[DFT (PBE)] orthorhombic AgBa (Cmcm): crystal density = 5.49 g cm⁻³, energy relative to competing phases = 5 meV/atom, cohesive energy of the solid = 2.49 eV/atom, total density of states (TDOS) at E_F = 0.78 per eV per atom [expt.: AgBa (FeB type, Pnma): density = 5.68 g/cm³ (X-ray diffraction)]
[r²SCAN, of the electrons alone, at long wavelengths] double perovskite TaLuSr2O6: n = 2.029, birefringence = 0.009